Simulation summary

Boron at an interstitial site in 4H-SiC (4H structure, charge state +1, defect density 1e20 cm^-3, 300 K, BTE-RTA, electron-phonon scattering not included) was studied in r2SCAN + T-matrix and Boltzmann transport (remark: this method missed its lab check on dopants that give free carriers; the defect's scattering is probably a little low), where its phonon frequency (below which 50% of the heat is carried) equals 3.6 THz and its phonon mean free path (below which 50% of the heat is carried) equals 1100 nm.